tungsten ditelluride (Pmn2₁), atomically thin sheet, 3-layer stack / PBE+D3(BJ) / mean distance to the nearest neighbour 2.747 Å / height between the outermost atoms 17.88 Å / mean spacing of the layers 6.851 Å
InBP2 (P3m1), (11-20) surface, 5.5 Å film / GGA-PBE / mean distance to the nearest neighbour 2.096 Å / distance between the film's outermost nuclei 4.324 Å / shortest distance between two atoms 1.907 Å
ordered TiNCl₀.₅Br₀.₅ (Pmm2), atomically thin sheet, 3-layer stack / PBE+D3(BJ) / mean distance to the nearest neighbour 2.173 Å / height between the outermost atoms 21.36 Å / mean spacing of the layers 8.010 Å
VSnSe4 (P2/m), sheet, 1 layer / PBE+D3(BJ) / mean distance to the nearest neighbour 2.548 Å / height between the outermost atoms 3.162 Å / lattice constant a 3.504 Å / lattice constant b 6.582 Å
Li2AuAlAs2 (R3m), (11-20) surface, 6.4 Å film / GGA-PBEsol / mean distance to the nearest neighbour 2.496 Å / distance between the film's outermost nuclei 5.048 Å / shortest distance between two atoms 2.385 Å
PtLu₂Li (110) (Fm-3m), d_slab = 7.2 Å / r²SCAN / mean distance to the nearest neighbour 2.901 Å / distance between the film's outermost nuclei 6.853 Å / shortest distance between two atoms 2.765 Å
CoFe₂Mn₂ (010) (Cm), d_slab = 3.6 Å / GGA-PBEsol (remark: doubtful) / mean distance to the nearest neighbour 2.353 Å / distance between the film's outermost nuclei 2.769 Å / shortest distance between two atoms 2.291 Å
bcc niobium (111), d_slab = 6.7 Å / GGA-PBEsol / mean distance to the nearest neighbour 2.655 Å / distance between the film's outermost nuclei 4.996 Å / shortest distance between two atoms 2.498 Å
GaAlSb2 (Cm), (010) surface, 11.0 Å film / GGA-PBE / mean distance to the nearest neighbour 2.681 Å / distance between the film's outermost nuclei 9.354 Å / shortest distance between two atoms 2.660 Å
perovskite calcium stannate (001), d_slab = 8.4 Å / GGA-PBE / mean distance to the nearest neighbour 2.118 Å / distance between the film's outermost nuclei 7.380 Å / shortest distance between two atoms 1.977 Å
Nb₅S₈ (C2/m), atomically thin sheet, 2-layer stack / PBE+D3(BJ) / mean distance to the nearest neighbour 2.453 Å / height between the outermost atoms 21.76 Å / mean spacing of the layers 12.20 Å
HgInAlO4 (R3m), (11-20) surface, 5.0 Å film / GGA-PBE / mean distance to the nearest neighbour 1.877 Å / distance between the film's outermost nuclei 6.049 Å / shortest distance between two atoms 1.713 Å
Ru₂YP₂ (100) (I4/mmm), d_slab = 6.0 Å / GGA-PBEsol / mean distance to the nearest neighbour 2.423 Å / distance between the film's outermost nuclei 4.137 Å / shortest distance between two atoms 2.254 Å
AlZr₂N MAX phase (10-10), d_slab = 5.6 Å / GGA-PBEsol / mean distance to the nearest neighbour 2.327 Å / distance between the film's outermost nuclei 5.511 Å / shortest distance between two atoms 2.157 Å
Al₂NP (11-20) (P3m1), d_slab = 8.6 Å / GGA-PBEsol / mean distance to the nearest neighbour 1.979 Å / distance between the film's outermost nuclei 8.028 Å / shortest distance between two atoms 1.807 Å
ordered YSc₀.₅Al₀.₅N₂ (11-20) (R3m), d_slab = 6.5 Å / GGA-PBEsol / mean distance to the nearest neighbour 2.059 Å / distance between the film's outermost nuclei 5.168 Å / shortest distance between two atoms 1.873 Å
ordered In₀.₈Ga₀.₂P₀.₆Sb₀.₄ (11-20) (R3m), d_slab = 8.5 Å / GGA-PBEsol / mean distance to the nearest neighbour 2.544 Å / distance between the film's outermost nuclei 7.739 Å / shortest distance between two atoms 2.373 Å
ordered ZnS₀.₆Se₀.₄ (11-20) (R3m), d_slab = 5.7 Å / DFT-LDA / mean distance to the nearest neighbour 2.279 Å / distance between the film's outermost nuclei 4.327 Å / shortest distance between two atoms 2.217 Å
magnesium stannide (10-10) (P-62m), d_slab = 19.4 Å / DFT-LDA / mean distance to the nearest neighbour 3.047 Å / distance between the film's outermost nuclei 17.71 Å / shortest distance between two atoms 2.955 Å
ScGaN2 (R-3m), (11-20) surface, 6.2 Å film / GGA-PBEsol / mean distance to the nearest neighbour 1.981 Å / distance between the film's outermost nuclei 4.720 Å / shortest distance between two atoms 1.927 Å
Cu₂AgNi (100) (I-4m2), d_slab = 7.4 Å / r²SCAN / mean distance to the nearest neighbour 2.515 Å / distance between the film's outermost nuclei 5.923 Å / shortest distance between two atoms 2.478 Å
RuWO₄ (100) (Cmmm), d_slab = 3.4 Å / GGA-PBE / mean distance to the nearest neighbour 1.935 Å / distance between the film's outermost nuclei 2.540 Å / shortest distance between two atoms 1.902 Å
chalcopyrite copper gallium sulfide (110), d_slab = 3.8 Å / r²SCAN / mean distance to the nearest neighbour 2.213 Å / distance between the film's outermost nuclei 2.649 Å / shortest distance between two atoms 2.202 Å
Pt₅PdGe₃ (010) (Amm2), d_slab = 5.8 Å / GGA-PBEsol / mean distance to the nearest neighbour 2.466 Å / distance between the film's outermost nuclei 4.068 Å / shortest distance between two atoms 2.447 Å
ordered In₀.₂₅Ga₀.₂₅Al₀.₅N (100) (I-4), d_slab = 11.5 Å / GGA-PBE / mean distance to the nearest neighbour 1.897 Å / distance between the film's outermost nuclei 10.71 Å / shortest distance between two atoms 1.496 Å
Ru₂LaP₂ (101) (I4/mmm), d_slab = 3.8 Å / GGA-PBE / mean distance to the nearest neighbour 2.434 Å / distance between the film's outermost nuclei 2.355 Å / shortest distance between two atoms 2.285 Å
InSc2N3 (P-3m1), (10-10) surface, 5.6 Å film / GGA-PBE / mean distance to the nearest neighbour 2.042 Å / distance between the film's outermost nuclei 4.510 Å / shortest distance between two atoms 2.016 Å
Zn4SSeTe2 (Cm), (010) surface, 4.2 Å film / GGA-PBE / mean distance to the nearest neighbour 2.391 Å / distance between the film's outermost nuclei 3.019 Å / shortest distance between two atoms 2.272 Å
MnP-type PdSi (Pnma), (001) surface, 9.1 Å film / GGA-PBEsol / mean distance to the nearest neighbour 2.415 Å / distance between the film's outermost nuclei 8.004 Å / shortest distance between two atoms 2.395 Å
TiGeO₄ (010) (Cmmm), d_slab = 6.5 Å / r²SCAN / mean distance to the nearest neighbour 1.845 Å / distance between the film's outermost nuclei 5.944 Å / shortest distance between two atoms 1.786 Å
Ga₃PAsSb (11-20) (P3m1), d_slab = 6.1 Å / GGA-PBEsol / mean distance to the nearest neighbour 2.430 Å / distance between the film's outermost nuclei 4.936 Å / shortest distance between two atoms 2.326 Å
MnP-type chromium phosphide (001), d_slab = 5.9 Å / GGA-PBEsol (remark: doubtful) / mean distance to the nearest neighbour 2.269 Å / distance between the film's outermost nuclei 4.992 Å / shortest distance between two atoms 2.257 Å